First-principles data

Calculations on orthorhombic Zr<sub>3</sub>W<sub>3</sub>Ir<sub>2</sub> (space group Pmm2, No. 25) with HSE06 yield a density of states N(E) averaged over approximately E<sub>F</sub> ± 0.2 eV of 0.491 states/eV per atom.

Calculations on orthorhombic Ti<sub>5</sub>CrMn<sub>6</sub> (space group Immm, No. 71) ([010] axis strained by +3%, remaining dimensions unchanged) with r²SCAN yield a density of states N(E) averaged over approximately E<sub>F</sub> ± 0.4 eV of 0.996 states/eV per atom, a strain energy per atom of 12.36 meV/atom and a stress along the uniaxial loading direction (positive for tension) of 10.24 GPa.

With HSE06, we obtain for KBiHf2O6 (space group R3) a volume of 14.0 Å^3/atom.

Calculations on monoclinic Ga<sub>3</sub>Al<sub>5</sub>As<sub>8</sub> (space group Cm, No. 8) (under uniaxial strain of +2.25% in the [001] direction) with GFN1-xTB (tight binding) yield a strain energy per atom of 2.750 meV/atom and a stress along the uniaxial loading direction (positive for tension) of 1.738 GPa.

With HSE06, we obtain for triclinic Cs<sub>2</sub>NaLi<sub>2</sub>Br<sub>5</sub> (space group P1, No. 1) (under uniaxial strain of +3% in the [100] direction) a calculated smallest direct gap of 5.405 eV.

Calculations on tetragonal ZrO<sub>2</sub> (space group P4<sub>2</sub>/nmc, No. 137) with GGA-PBEsol yield an electron effective mass of 0.75 mₑ.

With r²SCAN, we obtain for monoclinic Co<sub>3</sub>RuNi<sub>4</sub>Si<sub>4</sub> (space group Pm, No. 6) a volume of 11.1 Å^3/atom.

Calculations on orthorhombic HfNiGa<sub>2</sub> (space group Cmcm, No. 63) with r²SCAN yield an E<sub>form</sub> of -0.58 eV atom⁻¹.

With GGA-PBEsol, we obtain for hexagonal InGeP (space group P6<sub>3</sub>mc, No. 186) (under biaxial strain of -3% in the (11-20) plane) a strain perpendicular to the (11-20) plane of 3.815 %.

With r²SCAN, we obtain for orthorhombic Ni<sub>3</sub>Sn<sub>2</sub>Sb (space group Cmcm, No. 63) a volume of 17.0 Å^3/atom.

Calculations on ordered inverse spinel Mg<sub>2</sub>TiO<sub>4</sub> with GGA-PBEsol yield a volume of 10.7 Å^3/atom.

With SevenNet-0 (machine-learned potential), we obtain for orthorhombic Ni<sub>2</sub>AuSn (space group Amm2, No. 38) (remark: doubtful: it relaxed to a cell whose proportions differ from the given one's by over 8%) a G<sub>H</sub> of 20.44 GPa, a Young's modulus (Voigt–Reuss–Hill average) of 57.98 GPa, a ν<sub>H</sub> of 0.418, an aggregate compressional wave velocity V<sub>P</sub> of 3.538 km/s, a shear sound speed (polycrystalline) of 1.327 km/s and a Debye temperature (elastic) of 179.9 K.

With rev-vdW-DF2, we obtain for orthorhombic TiBr<sub>2</sub>I<sub>2</sub> (space group Cmmm, No. 65) (applied [001]–[100] shear of +3.6%) a strain energy per atom of 0.851 meV/atom and a σ<sub>shear</sub> of 0.236 GPa.

With HSE06, we obtain for orthorhombic RbAu<sub>2</sub>PSe<sub>4</sub> (space group I222, No. 23) (under biaxial strain of +0.75% in the (001) plane) a unit cell dimension a of 6.485 Å, a b-axis lattice constant of 8.590 Å, a lattice parameter c of 8.964 Å, a D<sub>calc</sub> of 5.495 g/cm³, an avg. NN distance r<sub>NN</sub> of 2.464 Å and a shortest Se–neighbor distance in the first coordination shell of 2.235 Å.

With HSE06, we obtain for cubic Cs<sub>2</sub>CuRhF<sub>6</sub> (space group Fm-3m, No. 225) an E<sub>form</sub> of -2.18 eV atom⁻¹.

With AM05, we obtain for tetragonal CoCu<sub>3</sub>Al (space group I4mm, No. 107) a magnetic moment of 0.25 μB per atom.

With BEEF-vdW, we obtain for Pd3CuSn2Sb6 (space group R-3) a density of states N(E) averaged over approximately E<sub>F</sub> ± 0.4 eV of 0.520 states/eV per atom.

With PET-MAD-S 1.6 (machine-learned potential), we obtain for orthorhombic Y<sub>4</sub>GeBiSe<sub>2</sub> (space group Imma, No. 74) (under biaxial strain of -2% in the (001) plane) a strain energy per atom of 11.32 meV/atom and an avg. in-plane stress (+ = tension) of -3.657 GPa.

Calculations on wolframite-type GaTaO<sub>4</sub> (under biaxial strain of +3% in the (001) plane) with r²SCAN yield a strain energy per atom of 20.65 meV/atom and an avg. in-plane stress (+ = tension) of 9.750 GPa.

With HSE06, we obtain for tetragonal PrTeCl (space group P4/nmm, No. 129) a magnetic moment of 0.67 μB per atom.

Calculations on TaNb2Si2 (space group P4/mbm) (+1.6% biaxial strain in the (110) plane) with TPSS yield a density of states N(E) averaged over approximately E<sub>F</sub> ± 0.2 eV of 0.610 states/eV per atom.

Calculations on tetragonal FePt<sub>6</sub>Ni (space group P4/mmm, No. 123) with HLE17 yield a calculated E<sub>gap</sub> of 0.00 eV.

Calculations on monoclinic Zr<sub>2</sub>S<sub>3</sub> (space group C2/m, No. 12) (under uniaxial strain of -2.25% in the [100] direction) with GFN1-xTB (tight binding) yield a volume of 21.8 Å^3/atom.

With mBEEF, we obtain for tetragonal Ta<sub>2</sub>VW<sub>3</sub> (space group P4/mmm, No. 123) a density of states N(E) averaged over approximately E<sub>F</sub> ± 0.2 eV of 0.762 states/eV per atom.